r²SCAN gives Al on Ti's site in a stack of monoclinic HfO2(010) between TiN(001) electrodes with 7.5 more O per nm² (in the electrode's outer plane at interface 1, at a site bonded to 5 N + 1 O, 9.4×10¹³ per cm²) (remark: one site in one model; not checked against measurements) a formation energy at the electrode's Fermi level, against fcc Al and hcp Ti of 1.55 eV. ωB97X-D3(BJ) predicts that gaseous BBr3(PMe3)⁻ (doublet, in loosely held pieces, anion of: tribromo(trimethylphosphine)boron) has a net atomic charge of boron in the Hirshfeld scheme of -0.13 e, a Hirshfeld q_min(Br) of -0.73 e, a maximum Hirshfeld partial charge among the Br atoms of -0.18 e, an integrated spin density on the B atom (Hirshfeld partitioning) of 0.57, a least positive Hirshfeld spin population of any bromine atom of 0.00 and a highest Hirshfeld spin population among the bromine atoms of 0.11. harmonic transition-state theory on optB88-vdW//rev-vdW-DF2 predicts that the elementary step SiCl₃I* → SiCl₃* + I* on the Si-terminated (210) surface of TiSi (cell with b < c < a) (remark: the same calculation in rev-vdW-DF2 missed its lab check on barriers) has a log₁₀ of the forward rate constant kf (s⁻¹) at 200 °C of 10.5, a log₁₀ of the forward rate constant kf (s⁻¹) at 300 °C of 10.9, a log₁₀ of the forward rate constant kf (s⁻¹) at 400 °C of 11.1, a log10 kb (s⁻¹ per site, unit coverages) at 300 °C of -3.9 and a log10 of the reaction probability per incident gas molecule at 300 °C of 0.0. optB88-vdW//rev-vdW-DF2 predicts that the CH₃CH(CH₃)O adlayer on the Si-terminated C49-TiSi₂(021) surface (a < c < b) (simulation cell of 1.36 nm² in the surface plane) (remark: not checked against measurements) has an average formation energy per adsorbate at a coverage of 0.7 nm⁻², relative to gas-phase CH₄, H₂O and H₂ of 0.32 eV, an average formation energy per adsorbate at a coverage of 1.5 nm⁻², relative to gas-phase CH₄, H₂O and H₂ of 0.35 eV, an average formation energy per adsorbate at a coverage of 2.2 nm⁻², relative to gas-phase CH₄, H₂O and H₂ of 0.40 eV, an average formation energy per adsorbate at a coverage of 2.9 nm⁻², relative to gas-phase CH₄, H₂O and H₂ of 0.50 eV, an average formation energy per adsorbate at a coverage of 3.7 nm⁻², relative to gas-phase CH₄, H₂O and H₂ of 0.57 eV and an average formation energy per adsorbate at a coverage of 4.4 nm⁻², relative to gas-phase CH₄, H₂O and H₂ of 0.71 eV. scalar-relativistic LDA gives an isolated V⁰–Ta⁰ atom pair (lowest electronic state found, relative to the separated-atom limit) (remark: not checked against measurements; lacks spin-orbit coupling, which matters here) an interaction potential at an internuclear distance of 1 Å of 116.5 eV, an interaction potential at an internuclear distance of 1.1 Å of 66.83 eV, an interaction potential at an internuclear distance of 1.2 Å of 36.94 eV, an interaction potential at an internuclear distance of 1.3 Å of 18.79 eV, an interaction potential at an internuclear distance of 1.4 Å of 7.984 eV and an interaction potential at an internuclear distance of 1.5 Å of 1.717 eV. ωB97M(2)//PBE0-D3(BJ) predicts that the gas-phase reaction CH3C(CH3)NCCH → CH3C(CH2)NCCH + H has a molar reaction enthalpy at 298 K of 368.3 kJ mol⁻¹. B2GP-PLYP-D3(BJ)//ωB97X-D3(BJ) predicts that gaseous c-C5HF7 (name: 1,3,3,4,4,5,5-heptafluorocyclopentene) has a vertical ionisation energy (VIE) of 11.76 eV, an adiabatic ionisation potential (AIP) of 11.27 eV and an AEA of 0.57 eV. r2SCAN-D4//ωB97X-D3(BJ) predicts that gaseous MoCpF2 (name: (cyclopentadienyl)difluoromolybdenum) (remark: a ground state's spin is unsure) has an electronic energy of the doublet relative to the quartet of 0.09 eV. RPBE//rev-vdW-DF2 gives Al(CH₂CHCH₂)(CH₃)(a) → Al(CH₂CHCH₂)(a) + CH₃(a), NiAl(110), Al/Ni termination (remark: this method puts whole depositions too far uphill) an energy change of the surface reaction, each species adsorbed on its own of 0.53 eV. rev-vdW-DF2 gives the reaction 3 Ir(acac)(CO)2(g) + 5/2 Si2H6(g) → Ir3Si5(s) + 3 CH3C(O)CHCCH2(g) + 3/2 CO2(g) + 9/2 CO(g) + 15/2 H2(g) + 3/2 H2O(g) (acac: acetylacetonate) (remark: this method missed its lab check, putting depositions too far uphill) a ZPE-uncorrected reaction energy (electronic energies only) of 1.88 eV, a reaction free energy at 200 °C with each gas at 1 bar of -6.83 eV, a reaction free energy at 300 °C with each gas at 1 bar of -8.45 eV and a reaction free energy at 400 °C with each gas at 1 bar of -10.08 eV. r2SCAN+rVV10 predicts that a free-standing (110) film of 12 cation layers cut from rock salt (Fm-3m) ZnO (bare) (remark: not checked against measurements) has a cation interlayer distance d_1,2, counted from the surface and averaged over the two sides of the slab of 1.290 Å, a cation interlayer distance d_2,3, counted from the surface and averaged over the two sides of the slab of 1.638 Å, a cation interlayer distance d_3,4, counted from the surface and averaged over the two sides of the slab of 1.451 Å, a cation interlayer distance d_4,5, counted from the surface and averaged over the two sides of the slab of 1.536 Å, a cation interlayer distance d_5,6, counted from the surface and averaged over the two sides of the slab of 1.490 Å and a cation interlayer distance d_6,7, counted from the surface and averaged over the two sides of the slab of 1.519 Å. r2SCAN on r2SCAN+rVV10 geometries predicts that a Pca2_1 Hf₀.₅Zr₀.₅O₂ (001) slab in vacuum (6 cation layers) (polar axis c, Hf and Zr in alternate planes, 1×2 cell, with 2 × (OH⁻ added on the positive face and H⁺ added on the negative face), doped with 2 Y for Hf and 1 O vacancy per 53 Å² cell, dopants in the outermost cation layer at the polarization's positive face) (remark: the same calculation in r2SCAN+rVV10 missed its lab check; includes a lasting rearrangement of the host; the doped film is only metastable with the dopants in the middle; includes a lasting rearrangement of the host with the dopants in the middle) has an E_seg (vs. film center, negative = favorable) of -0.289 eV per Y. r2SCAN-D4//ωB97X-D3(BJ) predicts that Pd(OH)(g) dissociating to Pd(g) and OH(g) (remark: not checked against measurements) has a bond dissociation energy D_0 of 2.61 eV. PBE0-D3(BJ)//ωB97X-D3(BJ) predicts that gaseous FSO3H (name: fluorosulfonic acid) has a vertical ionisation energy (VIE) of 12.69 eV and an adiabatic ionisation potential (AIP) of 11.89 eV. TASK gives In-Ga-Zn-O in the amorphous phase, cation composition In:Ga:Zn = 2:3:1 (remark: a learned potential made the glass; not checked against measurements) a mean electron effective mass, me* of 0.302 m0. rev-vdW-DF2 gives hydrogen transfer from adsorbed SiHN(C(CH₃)(NCH₃))(CH₃) to the Ru/Si-terminated CsCl-type RuSi(110) surface leaving adsorbed SiN(C(CH₃)(NCH₃))(CH₃) (remark: this method missed its lab check) an ETS − EIS, with the adsorbed reactant as initial state of 1.29 eV. PBEsol (partly with r2SCAN force constants) + T-matrix and Boltzmann transport predicts that an Er atom occupying a Sn lattice site in rutile SnO2 [P42/mnm] (direction-averaged, q = -1, n_def = 1e20 cm⁻³, carrier-phonon scattering not included) (remark: the same calculation in r2SCAN missed its lab check on dopants that give free carriers; the defect's scattering is probably a little low) has a lattice thermal conductivity κL at room temperature including only the force-constant perturbation of the defect of 32.8 W/m-K. r2SCAN+rVV10 predicts that the etch step (*NH)2(*O)Si(OH) + HF(g) + HF(g) → (*NH)2(*O)SiF + HF(g) + H2O(g) (HF replacing OH, with a second HF as the proton's relay) on a-Si₂N₂O slab carrying 1.7 NH₂, 3.4 OH and 3.4 NH per nm² of surface (at the Si atom initially bonded to two O (1.62, 1.66 Å) and two N (1.70, 1.73 Å), 1.62 Å bond cleaved, 1.18 nm² surface cell) (remark: one patch of a glass that a learned potential made; one site of one small amorphous model; the saddle covers only a later part of the step; the surface is metastable, as it has a lower form) has an out-of-plane dipole change per cell at the transition state (relative to the surface before reaction, positive outwards) of -0.09 e Å, a net charge on the reacting Si atom at the transition state from Hirshfeld population analysis of 0.55 e and a net charge on the reacting O atom at the transition state from Hirshfeld population analysis of -0.21 e. r2SCAN+rVV10 gives an m-ZrO₂ (010) slab in vacuum (P21/c, 4 cation layers) (without adsorbed species) (remark: not checked against measurements; the film left that phase as it relaxed, and what it became depends on the search) a ⟨d_bond⟩ in cation layer 1 from the surface (both faces averaged) of 2.089 Å and a ⟨d_bond⟩ in cation layer 2 from the surface (both faces averaged) of 2.144 Å. B2GP-PLYP-D3(BJ)//ωB97X-D3(BJ) predicts that NO₃⁻ formation by electron attachment to gas-phase HNO₃ with loss of a neutral hydrogen atom (parent molecule: nitric acid) (remark: not checked against measurements) has a thermodynamic threshold energy at 0 K of 0.32 eV. r2SCAN with spin–orbit coupling predicts that La₂Zn₁₇ [R3̄m] (r2SCAN-relaxed structure) has a (ρ₀λ)_a, constant mean free path of 22.0 ×10⁻¹⁶ Ω m², a (ρ₀λ)_c, constant mean free path of 21.1 ×10⁻¹⁶ Ω m² and a constant-mean-free-path ρλ (harmonic mean over the three principal axes) of 21.7 ×10⁻¹⁶ Ω m². binary-encounter-Bethe (BEB) theory on Hartree-Fock orbitals with an ωB97M-V threshold predicts that gaseous TaMeCl4 (name: tetrachloro(methyl)tantalum) (remark: not checked against measurements; Hartree-Fock's electronic state may differ from DFT's) has an electron-impact ionisation rate coefficient for Maxwellian electrons at kT = 2 eV of 2.3e-16 m³/s, an electron-impact ionisation rate coefficient for Maxwellian electrons at kT = 3 eV of 2.5e-15 m³/s, an electron-impact ionisation rate coefficient for Maxwellian electrons at kT = 5 eV of 2e-14 m³/s and an electron-impact ionisation rate coefficient for Maxwellian electrons at kT = 10 eV of 1.2e-13 m³/s. r2SCAN+rVV10 on rev-vdW-DF2 geometries predicts that an ordered monolayer of the thiol C11H24S (R-SH → RS* + ½ H2, R = undecyl) on bare Cu(111) (4.55 molecules per nm², 1 per cell) (remark: not checked against measurements; without the metal adatoms that real thiolates bind) has a ΔE_rxn per molecule (vs uncoated surface + gas, negative if favourable) of -2.17 eV. r2SCAN+rVV10 predicts that SiMe3Cl adsorbed on bare β-Ga2O3(010) (associative (non-dissociative) adsorption at 0.73 nm⁻²) (remark: the surface is metastable, as it has a lower form; at best metastable, as a reacted form is lower in r2SCAN+rVV10) has a Bader charge on the adsorbate (net, positive for electron loss) of 0.13 e and a vacuum-level change caused by the adsorbate of -1.16 eV.